Calculated properties

Q: What does DFT (PBEsol) give for sphalerite (ZnS) (+3% uniaxial deformation along [110])?
A: The minimum optical phonon frequency ω_min at the Γ point (imaginary modes negative) is 270.0 cm⁻¹ and the lattice thermal conductivity at room temperature, averaged over x, y and z is 35.51 W m-1 K-1.
When unstrained ZnS (zincblende, F-43m) is measured, the thermal conductivity is 26.5 W/(m K) (273 K).